Simulation summary

We ran GGA-PBEsol on a (10-10) film of Ca3Mg3In2Ga (about 14 Å thick (on the ordered crystal's own axes), with Li for the outermost Ca) (remark: doubtful) and found that its density of states within about 0.2 eV of the Fermi level is 0.482 states/eV per atom.
When orthorhombic NiSc3Zn2 (space group Cmmm) is calculated with rVV10, the density of states within about 0.2 eV of the Fermi level is 0.745 states/eV per atom.
We ran DFT-LDA on trigonal Pd2SSeTe2 (space group P3m1) and found that its density of states within about 0.2 eV of the Fermi level is 0.415 states/eV per atom.
When ScCr2Ga4 (space group I4/mmm) is calculated with r2SCAN+rVV10, the density of states within about 0.2 eV of the Fermi level is 0.453 states/eV per atom, the spin polarisation near the Fermi level is 12.36 % and the largest spin moment on one atom is 1.028 μB.
We ran GGA-PBEsol on a tetragonal Pd8Ti(001) slab (space group I4/mmm) (7.7 Å film) and found that its density of states within about 0.2 eV of the Fermi level is 0.980 states/eV per atom.
When a sheet of TaV3Te8 (space group R-3m) (2 layers) is calculated with TM, the density of states within about 0.2 eV of the Fermi level is 0.422 states/eV per atom, the spin polarisation near the Fermi level is 23.71 % and the largest spin moment on one atom is 1.452 μB.
When a bcc Cr(311) slab (6.4 Å film) is calculated with HLE17, the density of states within about 0.2 eV of the Fermi level is 1.244 states/eV per atom.
When a rhombohedral AgInSe2(11-20) slab (space group R-3m) (5.9 Å film) is calculated with r²SCAN, the density of states within about 0.2 eV of the Fermi level is 0.258 states/eV per atom.